{"formula": "Hf0.5Zr0.5O2, tetragonal, S.G. P42/nmc, cation sites 6.25% La and 6.25% Ta", "case": "lattice-matched to the polar phase's (001) plane under +2% biaxial strain, own minimum-energy orientation, cation disorder from a single Hf14Zr14La2Ta2O64 SQS", "xc": "LDA", "remark": "the same calculation in r2SCAN+rVV10 missed its lab check; the tetragonal cell is distorted, and is tetragonal only on average", "energy relative to the polar Pca21 film [meV per formula unit]": -17.1}
{"formula": "HfO2:Ti (Pca2₁, Ti on 12.5% of cation sites)", "case": "lattice-matched to the polar phase's (001) plane under 0% biaxial strain, own minimum-energy orientation, cation disorder from a single Hf28Ti4O64 SQS", "xc": "HSE06 on r2SCAN+rVV10 geometries", "remark": "not checked against measurements", "energy relative to the polar Pca21 film [meV per formula unit]": 0.0}